Ir8Pt(101) surface in I4/mmm, no. 139, film 13.9 angstroms in thickness | DFT-PBEsol | electronic DOS in a window of about ±0.2 eV centered on the Fermi energy: 1.163 states/eV per atom
WMo2CrN4 in P-6m2, no. 187 | DFT-HSE06 | electronic DOS in a window of about ±0.2 eV centered on the Fermi energy: 0.380 states/eV per atom